Simulation summary

| Formula | Space group | System | Theory | Result |
|---|---|---|---|---|
| In2Ga2BAs5 | I-4m2 | +3% uniaxial strain along [110] | GAM | energy relative to the unstrained cell 4.424 meV/atom; uniaxial stress, positive in tension 2.053 GPa |
| ZrS2Br2 | C2/m | +2% biaxial strain in the (001) plane | PET-OMat-S+D3(BJ) (machine-learned potential) | energy relative to the unstrained cell 5.104 meV/atom; mean in-plane stress, positive in tension 1.543 GPa |
| Al₂ZnO₄ spinel | - | (001) in-plane biaxial strain of -0.5% | rigid-ion Morse (force field) | energy relative to the unstrained cell 0.337 meV/atom; mean in-plane stress, positive in tension -1.172 GPa |
| Li₂K₂SeTe | P4mm | [110] axis strained uniaxially by -2.4% | DFT (PBEsol) | energy relative to the unstrained cell 2.151 meV/atom; uniaxial stress, positive in tension -1.054 GPa |
| tetragonal PtS | - | (110) in-plane biaxial strain of -2.4% | PET-OMat-S (machine-learned potential) | energy relative to the unstrained cell 8.954 meV/atom; mean in-plane stress, positive in tension -3.107 GPa |
| Ba₃As₂P₄N₈O₆ | P1̄ | +2.4% strain along the [001] axis, no transverse cell relaxation | MACE-MPA-0 (machine-learned potential) | energy relative to the unstrained cell 3.924 meV/atom; uniaxial stress, positive in tension 3.622 GPa |
| AlGaScN₃ | P3m1 | [11̄00] axis strained uniaxially by -0.5% | r2SCAN meta-GGA | energy relative to the unstrained cell 0.326 meV/atom; uniaxial stress, positive in tension -2.012 GPa |
| MnCo₄Fe | P6/mmm | [0001] axis strained uniaxially by +1.2% | MEAM (force field) | energy relative to the unstrained cell 1.360 meV/atom; uniaxial stress, positive in tension 3.147 GPa |
| Sn₂GeSi₅ | P3m1 | (0001) in-plane biaxial strain of -0.8% | GFN1-xTB (tight binding) | energy relative to the unstrained cell 1.344 meV/atom; mean in-plane stress, positive in tension -1.010 GPa |
| zinc-blende GaAs | F-43m | +6.75% shear strain between [001] and [110] | GFN1-xTB (tight binding) | energy relative to the unstrained cell 12.67 meV/atom; shear stress 2.528 GPa |
| W₂S₃Te | P3m1 | [112̄0] axis strained uniaxially by -2% | rVV10 | energy relative to the unstrained cell 5.059 meV/atom; uniaxial stress, positive in tension -4.079 GPa |
| wurtzite CdSe | P6₃mc | (101̄0) in-plane biaxial strain of +2% | DFT (PBEsol) | energy relative to the unstrained cell 4.659 meV/atom; mean in-plane stress, positive in tension 1.390 GPa |
| Sr2OI2 | Ibam | +2% biaxial strain in the (100) plane, other dimensions held | r2SCAN+D4 | energy relative to the unstrained cell 5.771 meV/atom; mean in-plane stress, positive in tension 1.388 GPa |
| Ge₃Si | R3m | (0001) in-plane biaxial strain of +2%, no out-of-plane cell relaxation | MACE-MPA-0 (machine-learned potential) | energy relative to the unstrained cell 9.891 meV/atom; mean in-plane stress, positive in tension 3.334 GPa |
| R-Nb₂O₅ | - | [010] axis strained uniaxially by -2% | DFT-LDA | energy relative to the unstrained cell 4.093 meV/atom; uniaxial stress, positive in tension -4.523 GPa |
| LiNbO3-type SnZnO₃ | R3c | [0001] axis strained uniaxially by +1.5% | PBEsol+D3(BJ) | energy relative to the unstrained cell 1.316 meV/atom; uniaxial stress, positive in tension 2.747 GPa |